Calculated properties

Within LDA, a neutral vacancy on the zirconium sublattice (V_Zr) (next to 3 C and 3 N) in trigonal C1 N1 Zr2 (P-3m1) (36-atom host supercell) is found to have a mean density of states in a window of roughly ±0.4 eV centred on E_F of 0.255 states/eV per atom.
tetragonal Au1 Li1 Pb8 Rh2 (P422) was studied in r2SCAN, where its mean density of states in a window of roughly ±0.4 eV centred on E_F equals 0.474 states/eV per atom.
Within r2SCAN, a neutral vacancy on the nitrogen sublattice (V_N) (next to 2 Hf, 2 Ti and 2 Zr) in monoclinic Hf1 N6 Ti2 Zr3 (Cm) (36-atom host supercell) is found to have a mean density of states in a window of roughly ±0.4 eV centred on E_F of 0.382 states/eV per atom.
A neutral Zr vacancy in ZrPtSi2 (Pmma) (32-atom cell) was studied in LDA, where its mean density of states in a window of roughly ±0.4 eV centred on E_F equals 0.488 states/eV per atom.
Within PBE+D3(BJ), nitrogen on the sulfur site (N_S) (site 2 of 3) in trigonal Pt2 S3 Te1 (P3m1) (substitution level 1/12) is found to have a mean density of states in a window of roughly ±0.4 eV centred on E_F of 0.277 states/eV per atom.
Within PBE, monoclinic Re2 S2 Sb1 (P21/m) is found to have a mean density of states in a window of roughly ±0.4 eV centred on E_F of 0.504 states/eV per atom.
Within PBE, silver on the ruthenium site (Ag_Ru) in cubic Co1 Ru2 Sn1 (Fm-3m) (substitution level 1/16) is found to have a mean density of states in a window of roughly ±0.4 eV centred on E_F of 1.276 states/eV per atom, a spin polarization ratio near the Fermi energy of -34.82 % and a largest atomic spin magnetic moment of 1.971 Bohr magnetons.
Within WC, Pt3Au (Cmmm) is found to have a mean density of states in a window of roughly ±0.4 eV centred on E_F of 1.076 states/eV per atom.
Nitrogen on the carbon site (N_C) (site 5 of 5) in trigonal C5 Si3 W2 (P3m1) (6.67% N doping) was studied in PBEsol (remark: doubtful: the cells may differ in a second way, such as a distortion that only some of them made, so their differences needn't come from the stated change), where its mean density of states in a window of roughly ±0.4 eV centred on E_F equals 0.336 states/eV per atom.
Within LDA, trigonal As2 Bi1 Hf3 Ru3 (P3) is found to have a mean density of states in a window of roughly ±0.4 eV centred on E_F of 0.487 states/eV per atom.
Silver on the nickel site (Ag_Ni) in tetragonal Ni2 Si2 Y1 (I4/mmm) (substitution level 1/10) was studied in PBE, where its mean density of states in a window of roughly ±0.4 eV centred on E_F equals 0.564 states/eV per atom.
Within GFN1-xTB (tight binding), a neutral C interstitial in Ge7C (P-43m) (32-atom cell) is found to have a mean density of states in a window of roughly ±0.4 eV centred on E_F of 0.233 states/eV per atom.
orthorhombic B2 Nb1 Ti1 (Amm2) was studied in rev-vdW-DF2, where its mean density of states in a window of roughly ±0.4 eV centred on E_F equals 0.429 states/eV per atom.
Within BLYP, neutral antisite titanium on the hafnium sublattice (Ti_Hf) (site 1 of 2) in triclinic Hf3 N6 Ti2 Zr1 (P-1) (24-atom host supercell) is found to have a mean density of states in a window of roughly ±0.4 eV centred on E_F of 0.398 states/eV per atom.
Within PBE+D3(BJ), trigonal Nb2 S3 Se1 (P3m1) (remark: doubtful) is found to have a mean density of states in a window of roughly ±0.4 eV centred on E_F of 0.685 states/eV per atom.
Within r2SCAN, a neutral vacancy on the selenium sublattice (V_Se) (site 2 of 4) in monoclinic Mo1 Se4 Ta1 (Cm) (36-atom host supercell) is found to have a mean density of states in a window of roughly ±0.4 eV centred on E_F of 0.406 states/eV per atom.